crystal & case & theory & remark & net Bader charge per area of the lower MoSi2 [e/nm²] & net Bader charge per area of the TaN [e/nm²] & net Bader charge per area of the upper MoSi2 [e/nm²] \\
\hline
the C11b MoSi2(110) / 11 atomic planes of Ta-terminated rock-salt TaN(111) / C11b MoSi2(110) junction & listed from the bottom up, matched at 3:7:3 surface cells, strained by up to 3.3%, each crystal's close-packed rows turned from the last one's by 19° then 19° & r²SCAN & an idealized interface; a lower structure may exist & -3.6 & 7.3 & -3.7 \\